First-principles data

At the r²SCAN+SOC level, AuCuIn2Te4 (#121) shows a calculated band gap of 0.00 eV.

According to LDA, BiAg2GaS4 (I-4) has a volume of 23.2 Å³ per atom.

According to PBEsol, TaW2CN2 (#5) (at 5 GPa) (remark: without LO-TO splitting) has a highest zone-center phonon of 693 cm⁻¹.

According to PBEsol, CdZn3O4 (P-4m2) (-0.5% uniaxial strain along [001]) (remark: without LO-TO splitting) has a highest zone-center phonon of 520 cm⁻¹.

According to GFN1-xTB (tight binding), ordered Si0.5Sn0.5 (#8) (at 6 GPa) (remark: doubtful: this method may have relaxed the cell to another structure than the given one; without LO-TO splitting) has a highest zone-center phonon of 550 cm⁻¹.

At the MACE-MPA-0 (machine-learned potential) level, Hf2V3Ag (#166) shows a shear modulus (Hill average) of 42.06 GPa, a Young's modulus (Hill average) of 113.8 GPa, an elastic constant C11 of 182.3 GPa, an elastic constant C12 of 126.6 GPa, an elastic constant C13 of 85.56 GPa and an elastic constant C33 of 202.3 GPa.

At the r2SCAN level, YAl2N3 (#44) shows a calculated band gap of 2.24 eV.

According to MACE-MPA-0 (machine-learned potential), Ga2AlP2As (#164) (at 1.5 GPa) (remark: without LO-TO splitting) has a highest zone-center phonon of 242 cm⁻¹.

According to AM05, CsKPdBr4 (#119) has a bulk modulus of 8 GPa.

At the PBEsol level, RbLiCdS2 (#156) shows a static dielectric constant of 8.8.

According to LDA, BaSrTlTaO6 (#216) (remark: doubtful: it includes the strain energy of another functional's geometry) has an energy of mixing from Sr2TlTaO6 and Ba2TlTaO6 in the Fm-3m structure of 2.135 meV/atom.

At the PBEsol level, CsK3Au2Sb2 (#6) shows a formation energy of -0.47 eV per atom.